Calculated properties

Crystal & System & Method & Remark & Lower bound on the base-10 logarithm of the uptake rate on Cu(111) relative to SiO2 at 250 °C & log10(uptake rate on Cu(111) / uptake rate on SiO2) at 250 °C, upper limit \\
\hline
clean (111) surface of copper in comparison with amorphous SiO2 bearing 4.1 OH per square nanometer & initial uptake of MoCl5 after the inhibitor butanethiol (100 Pa; a layer with a one-molecule gap in each cell wherever it stays), 10 Pa precursor partial pressure & transition-state theory on optB88-vdW//r²SCAN+rVV10 (no better than guessing on published processes) & r2SCAN+rVV10 missed its lab check on sticking probabilities; first steps on ideal surfaces, not a film's selectivity; one patch of a glass that a learned potential made; the limits are for a further step that takes 1 s or no time; the slab has a lower form; this approach missed its lab check on selectivity & -2.2 & 0.0 \\